According to HSE12, SrGe<sub>2</sub>I<sub>6</sub> (C2/m, monoclinic) has a theoretical smallest direct gap of 3.316 eV.
At the PBEsol level, a (110)-oriented film of NiPt<sub>2</sub>Y<sub>3</sub> (around 12 Å thick, {110} surface in the parent cubic setting) shows a work function of 3.31 eV.
At the LDA level, a neutral oxygen self-interstitial in IrRb<sub>4</sub>O<sub>4</sub> (I4/m, tetragonal) (36-atom supercell) (remark: not the ground state) shows a net spin moment of the cell of 11.94 μB and a largest spin moment on one atom of 1.538 μB.
According to EV93, Cs<sub>5</sub>F<sub>4</sub>Cl(110) (C2/m, monoclinic) (film 8.1 angstroms in thickness) has a theoretical band gap of 3.61 eV.
According to HSE12s, CuMgAs(11-20) (P3m1, trigonal) (film 6.2 angstroms in thickness) has a theoretical smallest direct gap of 0.812 eV.
At the r2SCAN level, MnRbI<sub>3</sub> (P6<sub>3</sub>/mmc, hexagonal) shows a theoretical widest gap near the Fermi level of 2.730 eV and a theoretical gap between filled and empty levels of 2.730 eV.
At the HSE06 level, a neutral Ag vacancy (site 1 of 2) in Ag2MnAlS4 (I-4) (32-atom cell) (remark: doubtful: the average over energy may be far from the value at the Fermi level itself, and can even change the other way) shows a density of states within about 0.4 eV of the Fermi level of 0.294 states/eV per atom.
According to PBEsol, calcium replacing magnesium in rocksaline MoMgN<sub>2</sub> (1/8 substitution) has a substitution energy of 0.22 eV.